Calculated properties

We ran binary-encounter-Bethe (BEB) theory on G0W0 levels//ωB97X-D3(BJ) on gaseous SnCl2(NMe2)2 (name: dichlorobis(dimethylamido)tin) (remark: not checked against measurements) and found that its total electron-impact ionization cross section at 70 eV is 27.3 Å², its total electron-impact ionization cross section at 100 eV is 26.3 Å², its total electron-impact ionization cross section at 200 eV is 20.5 Å², its total electron-impact ionization cross section at 500 eV is 11.8 Å² and its total electron-impact ionization cross section at 1000 eV is 7.12 Å².

We ran PBEsol on brittle cleavage along a (100) sheet of P solutes occupying Fe lattice sites in elemental iron (Fe) (space group Im-3m, #229) (phosphorus sheet concentration 3.22/nm², equivalent to 1 in every 4 primitive planar cells, neutral supercell, split at an interlayer distance of 1.39 Å) and found that its traction (at a rigid opening of 2.2 Å) is 8.41 GPa.

When the reactant-side complex (gas-phase insertion, MoCl5 + GeH2 → Mo(GeH2Cl)Cl4) (spin-1/2 state) is calculated with ωB97X-D3(BJ), the entropy at 298 K and 1 bar relative to the separated reactants is -156.6 J/(mol K), the Mo-H distance (additional bond between the two reactants) is 1.78 Å, the Mo-H Mayer bond order (additional bond between the two reactants) is 0.58, the total Hirshfeld charge on the first reactant's atoms is -0.06 e and the net spin population on the first reactant's atoms is 1.02.

When Co_La in hexagonal lanthanum sesquioxide (charge -2, spin 1, about C1 symmetry, nucleus: O with 1 Co at 2.29 Å and 5 La at 2.54 to 2.84 Å, 2.29 Å from the atom with the most spin) is calculated with HSE06, the net p spin on the atom (in its PAW sphere) is 0.026 electrons.

When Ir_i in alpha-quartz silicon(IV) oxide (space group P3221, #154) (charge 0, spin 1/2, about C1 symmetry, nucleus: O with 2 Si at 1.63 to 2.03 Å and 1 Ir at 1.97 Å, 1.97 Å from the atom with the most spin) is calculated with HSE06, the isotropic ¹⁷O hyperfine coupling a is -5.19 MHz, the axial ¹⁷O hyperfine coupling b (A∥ = a + 2b) is -6.42 MHz, the net spin on the atom (in its Voronoi cell) is 0.035 electrons, the net s spin on the atom (in its PAW sphere) is 0.001 electrons and the net p spin on the atom (in its PAW sphere) is 0.015 electrons.

We ran r²SCAN on Ge-substituted ZnO (P63mc, Zn-site dopant fraction 6.25%, dopant concentration 2.6×10²¹ cm⁻³) (periodic array of neutral dopants, at the undoped r2SCAN lattice, site symmetry m) (remark: not checked against measurements) and found that its lattice strain along c if the cell were freed is -0.292 %, its lattice strain perpendicular to c if the cell were freed is 0.114 %, its linear lattice strain per dopant density is -0.08 Å³ and its calculated change in the band gap from the dopants' lattice strain alone is 0.006 eV.

We ran r²SCAN on Zr on Mo's site in Mo2C (space group Pbcn) (remark: not checked against measurements) and found that its solution energy (against bulk Zr and bulk Mo) is -0.94 eV.

We ran r2SCAN ΔSCF on r2SCAN+rVV10 geometries on an N atom (bonded to 2 H and N, and to Al of the surface; donating an H bond to N; one of 2 alike) of intact adsorbed N2H4 on bare AlN(10-10) (coverage 1.08 per nm²) (remark: its lab check passed, but had no case like this) and found that its core-level N 1s binding energy (from the vacuum level of the adsorbate-free surface, calibrated to one measured line) is 406.54 eV, its core-level N 1s binding-energy shift (relative to the substrate's own line) is 5.43 eV, its initial-state part of the N 1s shift (relative to the substrate's own line) is 4.38 eV and its final-state (screening) part of the N 1s shift (relative to the substrate's own line) is 1.05 eV.

When the reaction SiH2(g) + Cl* → SiH2Cl* (insertion in a surface bond) at a surface Ge atom on Cl-covered Ge(001)-2×1 (2.56 nm² cell) is calculated with HSE06-D3(BJ)//r2SCAN+rVV10 with a ωB97M-V cluster correction (remark: not checked against measurements; a structure isn't fully relaxed), the adsorption energy before reaction (negative if bound) is -0.93 eV.

When one impact of a neutral 25 eV Ar atom on fluorinated m-HfO2(-111) slab with F coverage of 18.3 nm⁻² (incidence angle 55° to the normal, impact parameters 1.85 Å (F, 1.2 Å above the top) and 0.91 Å (F, 0.9 Å above the top), 0 K, depth zero at the highest host atom, positive inward, negative outward) is calculated with r2SCAN molecular dynamics (remark: one trajectory, not a mean), the distance from the projectile to its nearest atom (at 165.5 fs) is 3.53 Å.

We ran LC-ωPBE-D3(BJ)/SMD//B3LYP-D4 on the aqueous cleavage of the Si-N bond of Si(NHSiH3)2(OH)-NHSiH3 (a cluster model of silicon nitride) by H3PO4 with H3O⁺ (3 further explicit waters, etchant at 1 mol/L, its parts already together, an alternative to the lowest path found, associative path) (remark: this method missed its lab check; ωB97M-V's Si-N barriers are far below those from measured etch rates) and found that its Gibbs energy barrier at 25 °C (largest rise from the reactants or any minimum reached first) is 49.3 kJ/mol.

We ran PBEsol on rescaled r2SCAN geometries on a freestanding NW (wire axis ∥ [100], D = 1.58 nm) of titanium trialuminide (Al3Ti) (space group I4/mmm, #139) (tI8 D0₂₂ lattice, 48 atoms per period along the axis, as Al36Ti12) (remark: functionals differ widely on its moments) and found that its density of states at the Fermi level is 0.677 states/(eV atom).

When the dissociation of Ir(cyclo[C(CH2)CHCHCHCH])(CHD)* into Ir(CHD)* and cyclo[C(CH2)CHCHCHCH]* on the Ir(111) surface (chd: 1,3-cyclohexadiene) is calculated with harmonic transition-state theory on optB88-vdW//rev-vdW-DF2 (remark: the same calculation in rev-vdW-DF2 missed its lab check on barriers; an adsorbate's ring lies on the surface, and has nearly left its metal), the log10 of the forward rate constant in s⁻¹ (200 °C) is 10.2, the log10 of the forward rate constant in s⁻¹ (300 °C) is 10.7 and the log10 of the forward rate constant in s⁻¹ (400 °C) is 11.2.

We ran RPBE on Al in place of Si at the coincidence heterointerface of tetragonal MoSi2(110) and pure Ru(0001) (one solute atom per 1.24 nm², with Ru strained 1.6% and 1.3% to fit a 7:19 surface-cell match at 4.2° rotation) (remark: the same calculation in r2SCAN missed its lab check; an idealized interface, with no sites tried inside the Ru; the conductor would break within itself first) and found that its Rice-Wang change in the work of separation per solute atom (negative if embrittling) (solute on the Ru fracture surface) is 0.56 eV.

We ran LC-ωPBE-D3(BJ)/SMD//B3LYP-D4 on the aqueous oxidation of the In-As bond of In(OH)2(H2O)-AsH2 (a cluster model of InAs) by H2O2 (4 further explicit waters, etchant at 1 mol/L, multistep oxidation) (remark: this method missed its lab check; the change with temperature is unreliable; B3LYP-D4 and ωB97M-V disagree, so the saddle may be misplaced; the metal has fewer neighbors than in many solids, so may react far more easily than its film; the metal may hold too few waters; ωB97M-V's barriers on metals are below measured ones) and found that its log10 of the Eyring rate per bond in s⁻¹ (80 °C, 1 mol/L of etchant) is -7.7.

We ran PBEsol on a single Pt adatom on Au(111) (remark: the same calculation in r2SCAN+rVV10 missed its lab check on barriers) and found that its hopping diffusion barrier in the easiest direction is 0.173 eV.

We ran r2SCAN+rVV10 on a free-standing (0001) film of 7 cation layers cut from α (corundum, R-3c) Al2O3 (indexed on a 4.8 × 4.8 × 13.0 Å cell, 2×2 cell, bare, doped with 2 N for O and 1 O vacancy per 78 Å² cell, dopants in the middle layers) (remark: not checked against measurements) and found that its solution energy (taking up NH3 and giving off H2O) is 4.861 eV per N and its magnitude of the change on doping in the vacuum-level step is 0.01 eV.

We ran harmonic transition-state theory on r2SCAN+rVV10//rev-vdW-DF2 on the reaction Al(C2H5)3* → Al(C2H5)2* + C2H5* on Al/Rh-terminated RhAl(110) precovered with 3.0 CH2CHCH2 per nm² (1.01 nm² cell) (remark: the same calculation in rev-vdW-DF2 missed its lab check on clean surfaces' barriers; it may split as it lands; the barrier may be too high, as the path starts above the reactants' lowest state; no saddle was found on the path; may be too fast, as any rise to the separated fragments isn't counted) and found that its log10 of the forward rate constant in s⁻¹ (200 °C) is 9.1, its log10 of the forward rate constant in s⁻¹ (300 °C) is 9.7 and its log10 of the forward rate constant in s⁻¹ (400 °C) is 10.1.

We ran harmonic transition-state theory on RPBE//rev-vdW-DF2 on the reaction CH3OH* → CH3O* + H* on Ru(0001) precovered with 1.3 dmbd per nm² (1.59 nm² cell, dmbd: 2,3-dimethylbutadiene) (remark: any barrier to entering the layer is left out) and found that its log10 of the reaction probability per collision from the gas (300 °C, if the layer doesn't block it) is -8.9.

When the Y_Hf-Ga_Hf complex in ordered Hf0.5Zr0.5O2 (space group Pc, #7) (polar orthorhombic phase, Hf and Zr in alternate (001) planes, charge -1, spin 1/2, about C1 symmetry, nucleus: Y with 7 O at 2.15 to 2.52 Å, part of the defect, 2.52 Å from the atom with the most spin) is calculated with HSE06 (remark: a lower, rearranged state exists; the isotropic part lacks core polarization), the principal ⁸⁹Y hyperfine value (smallest in size) is 0.73 MHz, the principal ⁸⁹Y hyperfine value (middle in size) is 0.78 MHz and the principal ⁸⁹Y hyperfine value (largest in size) is -2.75 MHz.

We ran harmonic transition-state theory on RPBE//rev-vdW-DF2 on the reaction Al(acac)Cl* → AlCl* + acac* on Al/Cu-terminated η2-CuAl(001) (axes b < c < a) (acac: acetylacetonate) and found that its log10 of the forward rate constant in s⁻¹ (200 °C) is 2.1, its log10 of the forward rate constant in s⁻¹ (300 °C) is 4.5, its log10 of the forward rate constant in s⁻¹ (400 °C) is 6.1 and its log10 of the backward rate constant in s⁻¹ (300 °C, per site at unit coverages) is 9.4.

We ran PBEsol on Pt_i in zircon-type hafnium(IV) silicate (most stable configuration on the diffusion path) (remark: not checked against measurements) and found that its lowest principal value of the elastic dipole (positive if it expands the crystal) (charge +2, Fermi level at the valence band top) is 8.9 eV, its middle principal value of the elastic dipole (positive if it expands the crystal) (charge +2, Fermi level at the valence band top) is 18.1 eV and its highest principal value of the elastic dipole (positive if it expands the crystal) (charge +2, Fermi level at the valence band top) is 23.2 eV.

When an O atom (bonded to 1 In and 3 Zn; 3.09 Å from the defect) at interstitial H (charge -1; as H on metal; nearest metals Zn at 1.6 Å, Zn at 1.9 Å, Zn at 2.1 Å, Zn at 3.0 Å and Zn at 3.1 Å) in amorphous In-Zn oxide (In:Zn = 1:5) is calculated with r²SCAN (remark: not checked against measurements; a learned potential made the glass; usually not the lowest form at this charge; without the cell's charged background, about 0.2 eV higher per unit of positive charge; with the core hole its sign may differ), the initial-state O 1s binding-energy shift (relative to its element's mean in the defect-free film) is 0.22 eV and the initial-state O 1s binding-energy shift (relative to the same atom without the defect) is 0.09 eV.

We ran r²SCAN on an H atom (neighbours Zn at 1.71 Å (which has 3 O), Zn at 1.73 Å (4 O); nearest O at 2.89 and 2.97 Å) at an O vacancy holding one H (charge 0; as H on metal; the missing O was bonded to 2 In and 2 Zn; nearest metals Zn at 1.8 Å, Zn at 2.0 Å, Ga at 3.3 Å, In at 3.3 Å and In at 3.4 Å) in reduced-density amorphous InGaZnO4 (ρ = 5.24 g cm⁻³) (remark: not checked against measurements; a learned potential made the glass; it may ionize in a larger cell; this form is never the stable one in HSE06) and found that its isotropic ¹H hyperfine coupling is 15.1 MHz, its principal ¹H hyperfine value (smallest in size) is 13.8 MHz, its principal ¹H hyperfine value (middle in size) is 14.4 MHz and its principal ¹H hyperfine value (largest in size) is 17.1 MHz.

We ran ωB97X-D3(BJ) on the protonolysis reaction PtCl2(CO)2(g) + HBr(g) → PtBrCl(CO)2(g) + HCl(g) and found that its reaction entropy at 298 K and 1 bar is 3.7 J/(mol K) and its zero-point contribution to the reaction enthalpy is 0.5 kJ/mol.

When a regular C-C bond with added NH near the interface of SiO2 on the polar faces of 4H-SiC (model 4) (d = 1.1 Å into 4H-SiC, interface 1: SiO2/Si-face 4H-SiC(0001)) is calculated with HSE06 (remark: one site in one model; the defect moves or rebonds away from this site; its depth differs with its charge), the net spin moment (charge state +1) is 1 μB and the largest Hirshfeld spin of one atom, on C (charge state +1) is 0.57 μB.

When Y_Mo in 2H-moly disulfide (space group P63/mmc, #194) is calculated with DD-RSH-CAM (remark: this method missed its lab check), the lowest stable charge is -2 e.

When a parallel bilayer of WGe2N4 with its upper layer shifted 5/12 of the cell's long diagonal from AbBcBbA AbBcBbA stacking (sites lettered from the bottom, anions in capitals, AbBcBbA BcCaCcB is at 1/3) is calculated with r2SCAN+rVV10 (remark: not checked against measurements), the energy relative to AbBcBbA BcCaCcB stacking is 9.96 meV per unit cell, the interlayer spacing between the facing atomic planes is 2.906 Å and the electrostatic potential step (vacuum above minus below) is 79.3 mV.

We ran r²SCAN on the Ga_Ge-Ga_Ge complex in rutile germanium(IV) oxide (lowest formation energy configuration for each q) (remark: the pair may not be bound; not checked against measurements) and found that its relaxation volume (charge -2, Fermi level at the valence band top) is 7.0 Å³, its relaxation volume (charge -2, Fermi level at the conduction band bottom) is -9.5 Å³, its slope of the formation energy with tensile biaxial strain in the (001) plane (charge -2, Fermi level at the valence band top) is -125 meV/% and its slope of the formation energy with tensile strain under uniaxial stress along [100] (charge -2, Fermi level at the valence band top) is -33 meV/%.

When HfCp(NMe2)3 adsorbed on bare β-Mo2N(001) (coverage 0.69 per nm², intact) is calculated with r2SCAN+rVV10 (remark: partly dissociated, with a bond stretched by over 18%; the surface is metastable, as it has a lower form), the net Bader charge on the adsorbate is -1.10 e and the work function change on adsorption is -0.71 eV.

When CH2CCH adsorbed on Al-terminated Ni2Al3(10-11) is calculated with rev-vdW-DF2, the net Bader charge on the adsorbate is -2.36 e, the work function change on adsorption (one adsorbate per 1.21 nm²) is -0.04 eV and the highest harmonic wavenumber of the adsorbate is 3044 cm-1.

When the etch step (*Si)2(*SiCl)SnCl + Cl(g) → Sn-Cl-Si, with the radical bridging the two atoms whose bond has parted (Cl• breaking the Sn-Si back bond, from the Sn side; Sn in place of the reacting Si atom) on Si(100)(2×1)-Cl, one Cl atop each dimer atom (1.18 nm² supercell) is calculated with rev-vdW-DF2//r2SCAN+rVV10 (remark: not checked against measurements; without the halogen atom's spin-orbit coupling), the adsorption energy before reaction (negative if bound) is -0.48 eV.